According to PBEsol, BaRu2Ga2 (Fddd) has a formation energy of -0.12 eV/atom.